rev-vdW-DF2 run on antiparallel bilayer of MgBr2 on GaSe midway between AbbA BaC and AbbA CbA stacking, sites lettered from the bottom, anions in capitals, strained to a common lattice (remark: not checked against measurements) finished: electrostatic potential step Δφ across the slab (vacuum above minus below) = 105.5 mV
optB86b-vdW run on bilayer of GaSe-type Ga2SSe (Se-Ga-Ga-S from the bottom) on GaS in AbbA BaaB stacking, sites lettered from the bottom, anions in capitals, strained to a common lattice (remark: not checked against measurements) finished: electrostatic potential step Δφ across the slab (vacuum above minus below) = -239.0 mV, wavenumber of the rigid-layer shear mode = 14.2 cm-1, out-of-plane rigid-layer mode frequency = 29.0 cm-1
HSE06-D3(BJ) on r²SCAN+rVV10 geometries run on bilayer of GaSe-type Ga2SSe (S-Ga-Ga-Se from the bottom) on GaSe in AbbA AccA stacking, sites lettered from the bottom, anions in capitals, strained to a common lattice (remark: not checked against measurements) finished: electrostatic potential step Δφ across the slab (vacuum above minus below) = 236.4 mV
optB86b-vdW run on bilayer of GaSe-type GaInS2 (S-In-Ga-S from the bottom) on HfSe2 in AbC BaaB stacking, sites lettered from the bottom, anions in capitals, strained to a common lattice (remark: not checked against measurements) finished: electrostatic potential step Δφ across the slab (vacuum above minus below) = 262.3 mV, wavenumber of the rigid-layer shear mode = 11.7 cm-1, out-of-plane rigid-layer mode frequency = 27.2 cm-1
HSE06-D3(BJ) on r²SCAN+rVV10 geometries run on a bilayer of GaSe-type GaInS2 (S-In-Ga-S from the bottom) on GaSe in AbbA AccA stacking, sites lettered from the bottom, anions in capitals, strained to a common lattice (remark: not checked against measurements) finished: electrostatic potential step Δφ across the slab (vacuum above minus below) = 376.6 mV
rev-vdW-DF2 run on a bilayer of HfSSe (S-Hf-Se from the bottom) midway between AbC AbC and AbC BcA stacking, sites lettered from the bottom, anions in capitals (remark: not checked against measurements) finished: electrostatic potential step Δφ across the slab (vacuum above minus below) = -45.6 mV
rev-vdW-DF2 run on parallel bilayer of GaSe-type AlSe on GaSe in AbbA CaaC stacking, sites lettered from the bottom, anions in capitals, strained to a common lattice (remark: not checked against measurements) finished: electrostatic potential step Δφ across the slab (vacuum above minus below) = 49.8 mV, wavenumber of the rigid-layer shear mode = 14.3 cm-1, out-of-plane rigid-layer mode frequency = 27.3 cm-1
HSE06-D3(BJ) on r²SCAN+rVV10 geometries run on bilayer of GaSe-type GaInSe2 (Se-In-Ga-Se from the bottom) on ZrSe2 in AbC AccA stacking, sites lettered from the bottom, anions in capitals, strained to a common lattice (remark: not checked against measurements) finished: electrostatic potential step Δφ across the slab (vacuum above minus below) = 309.4 mV
HSE06-D3(BJ) on r²SCAN+rVV10 geometries run on ZrSSe (Se-Zr-S from the bottom) on ZrS2 bilayer in AbC AbC stacking, sites lettered from the bottom, anions in capitals, strained to a common lattice (remark: not checked against measurements) finished: electrostatic potential step Δφ across the slab (vacuum above minus below) = 26.7 mV
HSE06-D3(BJ) on r²SCAN+rVV10 geometries run on bilayer of HfSSe (S-Hf-Se from the bottom) on GaSe in AbbA AbC stacking, sites lettered from the bottom, anions in capitals, strained to a common lattice (remark: not checked against measurements) finished: electrostatic potential step Δφ across the slab (vacuum above minus below) = -116.6 mV
rev-vdW-DF2 run on bilayer of SnSSe (S-Sn-Se from the bottom) on GaSe midway between AbbA BcA and AbbA CaB stacking, sites lettered from the bottom, anions in capitals, strained to a common lattice (remark: not checked against measurements) finished: electrostatic potential step Δφ across the slab (vacuum above minus below) = 197.4 mV